LaScAgGa (F-43m), (110) surface, 10.1 Å film
functional: DFT-r2SCAN
work function Φ: 3.10 eV

MgTiTa (110) (P4/nmm), 4.6 Å thick film
functional: HSEsol
work function Φ: 3.99 eV

SrAg₂In₅, (010)-oriented film, slab thickness of about 12 Å, indexed in the ordered cell, In atoms nearest the surface replaced with Ga
functional: DFT-PBEsol
work function Φ: 4.13 eV

SrMg₂Ag, (001)-oriented film, ≈13 Å thick, Mg → Li substitution at the outermost Mg sites
functional: DFT-PBEsol
work function Φ: 2.84 eV

MoIr₃Al₂ (101) (P4/mmm), 13.8 Å thick film
functional: MS-B86bl
work function Φ: 4.16 eV

MgLa₃Al (001) (Cmcm), 8.2 Å thick film
functional: HSE12
work function Φ: 3.02 eV

Cu₆Zn₅Al (010) (Cmmm), 12.6 Å thick film
functional: HSE12s
work function Φ: 4.68 eV

HfZrVS6 (R3), sheet, 1 layer
functional: PBEsol+SOC
work function Φ: 5.96 eV

plutonium trichloride (0001) (P6₃/m), 4.2 Å thick film
functional: LDA+U
remark: doubtful
work function Φ: 6.11 eV

W₂Pt₃Pd (110) (Pmm2), 4.5 Å thick film
functional: DFT-r2SCAN
work function Φ: 5.11 eV

D1a TiCu₄ (100), 8.7 Å thick film
functional: DFT-PBEsol
work function Φ: 4.62 eV

β-LiSn (001), 17.1 Å thick film
functional: r2SCAN+SOC
work function Φ: 4.04 eV

ScHfIrCu (110) (F-43m), 11.4 Å thick film
functional: vdW-DF3-opt2
work function Φ: 4.10 eV

manganese aluminum germanide (100) (Pnma), 9.3 Å thick film
functional: DFT-r2SCAN
work function Φ: 4.38 eV

Mo6Ni7 (R-3m), (10-11) surface, 4.0 Å film
functional: DFT-HSE06
work function Φ: 4.33 eV

Ti₄Co₃ (0001) (P6₃/m), 6.3 Å thick film
functional: DFT-r2SCAN
work function Φ: 4.09 eV